Formula	Space group	Method	Remark	m_e* [m_e]
KCuF₂ (potassium copper fluoride)	I4̄2d	DFT-r2SCAN	-	0.59
In₂CrN₃ (indium chromium nitride)	C2/m	DFT-r2SCAN	doubtful	0.38
Ca₂SrHf₂O₇ (calcium strontium hafnium oxide)	I4/mmm	HLE16	-	0.63
Cd₂HgZnTe₄ (cadmium mercury zinc telluride)	P3m1	DFT-r2SCAN	-	0.06
Bi₃SbP₄S₄	P1	LAK	-	0.27
MgGeP₂O₈	C2/m	revTPSS	-	0.55
Zn₂AlGaP₂O₂	Pc	DFT-r2SCAN	-	0.22
YScIn2N4	R-3m	DFT (LDA)	-	0.60
Pb₃Cl₃IBr₂	R3	r2SCAN+rVV10	-	0.46
Ba₂Sb₂S₅	P2₁/c	TASK	doubtful	0.73
BeAg2IBr3	Cm	DFT-r2SCAN	-	0.30
GaVO4	I-4	LDA+U	-	2.14
CoCr2SnO6	R3	DFT-HSE06	doubtful	1.52
NaLiCu₂S₂ (sodium lithium copper sulfide)	Imm2	DFT (LDA)	-	0.12
AgInGeO₄	I4̄	DFT-HSE06	-	0.33
CsScSTe	R3m	DFT-PBEsol	-	0.50
LiRhS₂ (lithium rhodium sulfide)	P3̄m1	PBEsol+SOC	-	0.60
PbZn₄Se₅ (lead zinc selenide)	Imm2	DFT-r2SCAN	-	0.70
Cs5AuS2Se	P4/mmm	r2SCAN+D4	-	0.46
Ba2CN2O	R-3m	DFT-PBEsol	-	0.85
HfPb₂GeO₈	Cmm2	DFT (LDA)	doubtful: the gap is so narrow that the bands may be inverted	0.18
K₃La₃S₃Te₂Se	Cm	N12	doubtful	1.56
AgRbBi2S4	C2	DFT-r2SCAN	-	0.36
CsZnInBr₆ (cesium zinc indium bromide)	P312	mTASK	-	1.92